## InYS2 (#166)
DFT-r2SCAN results
elastic-constant Debye temperature TD: 274.7 K

## Al8AuPt3 (#221)
EAM (force field) results
mean atomic volume: 17.5 Å³/atom